r2SCAN+U run on MoCa₂O₄ (Pbca, orthorhombic) finished: separation of the two highest valence bands in the VBM spin channel = 0.00 eV
DFT-r2SCAN run on Cr₅TlS₈ (C2/m, monoclinic) finished: separation of the two highest valence bands in the VBM spin channel = 0.22 eV
DFT-r2SCAN run on YbSbO₃ (R3̄, rhombohedral) finished: separation of the two highest valence bands in the VBM spin channel = 0.05 eV
r2SCAN+U run on Cr₂Ca₃Si₃O₁₂ garnet finished: separation of the two highest valence bands in the VBM spin channel = 0.00 eV
DFT-r2SCAN run on YAu2O4 (C2/c) finished: separation of the two highest valence bands in the VBM spin channel = 0.00 eV
r2SCAN+U run on CrMg₃₀CuO₃₂ (P4/mmm, tetragonal) finished: separation of the two highest valence bands in the VBM spin channel = 0.19 eV, magnitude of the VBM offset between spin channels = 0.03 eV
r2SCAN+rVV10 run on EuNaCs₂Cl₆ (Fm3̄m, cubic) finished: separation of the two highest valence bands in the VBM spin channel = 0.00 eV, magnitude of the VBM offset between spin channels = 0.23 eV
r2SCAN+U run on Li4Fe2O5 (Cmmm) finished: separation of the two highest valence bands in the VBM spin channel = 0.18 eV
r2SCAN+rVV10 run on FeBa₂Se₃ (Pnma, orthorhombic) finished: separation of the two highest valence bands in the VBM spin channel = 0.00 eV
r2SCAN+U+rVV10 run on MoMnO₄ (I4̄, tetragonal) finished: separation of the two highest valence bands in the VBM spin channel = 0.05 eV
r2SCAN+rVV10 run on PdK₂CsO₂ (Pnnm, orthorhombic) finished: separation of the two highest valence bands in the VBM spin channel = 0.00 eV
r2SCAN+U run on Mn₅Li₇O₁₂ (P1̄, triclinic) finished: separation of the two highest valence bands in the VBM spin channel = 0.00 eV
r2SCAN+U+rVV10 run on MnHgI₃ (P1̄, triclinic) finished: separation of the two highest valence bands in the VBM spin channel = 0.10 eV
r2SCAN+U run on PbFe2V2O8F2 (C2/m) finished: separation of the two highest valence bands in the VBM spin channel = 0.00 eV
DFT-r2SCAN run on Sr2BiMnS5 (Cmc21) finished: separation of the two highest valence bands in the VBM spin channel = 0.00 eV
r2SCAN+rVV10 run on PuSc₂Tl₃Se₆ (C2/m, monoclinic) finished: separation of the two highest valence bands in the VBM spin channel = 0.05 eV